## Nb2S6Sn (P-3m1, no. 164)
GGA-PBEsol results
DOS within ~0.2 eV of EF: 0.481 states/eV per atom

## Ba4Ge3O12Sn (P1, no. 1)
HSE results
me*: 0.52 m_e

## Hg3S2Te (Imm2)
GGA-PBEsol results
remark: doubtful: two programs disagree under PBEsol
κl,avg (300 K): 0.767 W/(m·K)
directionally averaged lattice thermal conductivity at 300 K without isotope scattering: 0.769 W/(m·K)

## Pd3S5Se (R3, no. 146)
rVV10 results
enthalpy of formation: -0.30 eV atom⁻¹

## Sc3AgAl2 (P4/mmm), on the lattice of Sc3CuAl2
SevenNet-l3i5 (machine-learned potential) results
remark: without LO-TO splitting
highest optical phonon frequency at Γ: 298 cm⁻¹

## BiSbSTe2 (Cm), +1% uniaxial strain along [010]
HSE06+D3(BJ) results
computed band gap: 0.75 eV

## AlGaS3 (Cc, no. 9), [001] axis strained uniaxially by +1%
GGA-PBEsol results
static dielectric constant κ: 9.8

## Si3Sn (Cmcm, no. 63)
LDA results
mean atomic volume: 22.5 A^3/atom

## CMgN2 (P6_3/mmc, no. 194), under +2.25% shear between [1-100] and [0001]
LDA results
one-third of the trace of the high-frequency dielectric tensor: 3.365
mean long-wavelength refractive index: 1.835

## CdHgS2 (C2, no. 5), +2.4% biaxial strain parallel to (010), zero out-of-plane strain
HSE results
computed Eg (direct): 1.697 eV

## Mg3O4Zn (Pmmm, no. 47)
LDA results
computed Eg (direct): 3.526 eV

## GeNa2Se4Zn (Pc, no. 7)
GGA-PBEsol results
enthalpy of formation: -0.69 eV atom⁻¹

## CuIn2Pd (P-3m1, no. 164)
GGA-PBEsol results
DOS within ~0.4 eV of EF: 0.419 states/eV per atom
frequency of the highest optical mode at Γ in the computed cell: 227.7 cm⁻¹

## O6Pb3Sn (R-3, no. 148), [11-20] axis strained uniaxially by +1%
r²SCAN results
mean atomic volume: 14.5 A^3/atom

## GeSi (I4/mmm, no. 139)
GGA-PBEsol results
ρ: 4.819 g cm⁻³
⟨dNN⟩: 2.581 Å
unit-cell parameter a: 3.650 Å
lattice parameter c: 5.209 Å
mean Ge-site bond distance (CN = 6): 2.589 Å

## La2NNiPt (P4/mmm, no. 123)
HSE results
DOS within ~0.2 eV of EF: 0.381 states/eV per atom
shear modulus (VRH average): 41.33 GPa
polycrystalline Young's modulus (Hill): 110.3 GPa
C11: 180.4 GPa
C12: 80.75 GPa
C13: 60.85 GPa

## Al4AsPSb2 (P-4m2, no. 115)
HSE results
me*: 0.21 m_e

## NiO6Sn2Zn (R3, no. 146)
GGA-PBEsol results
ρ: 6.786 g cm⁻³
⟨dNN⟩: 2.033 Å
unit-cell parameter a: 5.282 Å
lattice parameter c: 13.90 Å
mean Ni-site bond distance (CN = 6): 2.079 Å

## CsIrS2 (P-3m1)
r²SCAN results
remark: without LO-TO splitting
highest optical phonon frequency at Γ: 342 cm⁻¹

## InZnZr2 (I4/mmm, no. 139)
r2SCAN+SOC results
enthalpy of formation: -0.35 eV atom⁻¹

## Rh3Zn (P4/mmm, no. 123)
r²SCAN results
phonon resistivity ρph perpendicular to c at T = 300 K: 10.22 μΩ cm
phonon contribution to the c-axis resistivity at 300 K: 16.30 μΩ cm
total EPC strength λ: 0.326
mean free path of electrons at 300 K: 6.965 nm

## BPt2 (Pnnm, no. 58)
HSE results
polycrystalline shear wave velocity: 1.959 km/s
θD from the mean sound velocity: 280.2 K

## CdIrF6 (R-3)
r²SCAN results
largest single-site spin moment (m_max): 0.603 μ_B

## AsBe2P3Sn2 (C2, no. 5), ε_biax = -1.2% in the (001) plane
HLE17 results
computed band gap: 1.48 eV